DFT results

## cubic AuCu7 [Fm-3m]
WC results
isotropic Poisson ratio (VRH): 0.353
speed of sound (longitudinal, polycrystalline): 4.701 km s⁻¹
transverse elastic wave velocity in the polycrystal: 2.239 km s⁻¹
elastic Debye temperature θD: 325.7 K

## cubic ScPd3B [Pm-3m], keeping the LaPd3B lattice
GGA-PBEsol results
isotropic Poisson ratio (VRH): 0.440